Computed values

| Formula | Symmetry | System | Theory | Remark | Result |
|---|---|---|---|---|---|
| ZnTeO4 | - | 2D form | HSE06@PBE | - | ionization potential 9.58 eV |
| Y-123 (YBa2Cu3O7) | - | -1% uniaxial strain parallel to [100] | GGA-PBEsol | doubtful | density of states within about 0.4 eV of the Fermi level 0.331 states/eV per atom |
| strontium calcium copper antimonide SrCaCu2Sb2 | P-3m1 | uniaxial [0001] strain of +2%, laterally clamped | GGA-PBE | - | energy relative to the unstrained cell 1.796 meV/atom; uniaxial stress, positive in tension 1.171 GPa |
| Cd3SeTe2 | I-4m2 | - | GGA-PBE | - | mean electron effective mass 0.04 electron masses |
| C40 VSi2 | P6_422 | - | optB86b-vdW | - | density of states within about 0.2 eV of the Fermi level 0.579 states/eV per atom |
| hafnium tantalum titanium oxide Hf2TaTiO8 | P-4m2 | - | GGA-PBE | doubtful | density of states within about 0.4 eV of the Fermi level 0.303 states/eV per atom; spin polarisation near the Fermi level 52.36 % |
| Na3SbSe3 | P2_13 | - | HSE06@PBE | - | calculated smallest direct gap 2.769 eV |
| rock-salt TiN | - | (001) biaxial strain, ε = +3.6% | MEAM (force field) | without LO-TO splitting | highest zone-center phonon frequency 551 cm⁻¹ |
| scandium indium aluminum oxide Sc2InAlO6 | R3 | (0001) biaxial strain, ε = -1% | GGA-PBEsol | doubtful: two programs disagree under PBEsol | hole mass (harmonic mean over directions) 2.707 m_e |
| Y-Pd compound Y3Pd4 | R-3 | +1.5% uniaxial strain parallel to [0001] | LDA | - | volume 19.4 Å³ per atom |
| copper indium oxide CuInO2 | P-6m2 | in the CuScO2 lattice | GGA-PBEsol | - | net magnetic moment 0.00 μB per atom |
| magnesium titanium boride Mg2TiB6 | C2/m | - | GGA-PBE | - | density 3.232 g/cm³; mean distance to the nearest neighbour 1.978 Å; lattice constant a 8.623 Å; lattice constant b 3.062 Å; lattice constant c 6.298 Å; β of the conventional cell 94.61 ° |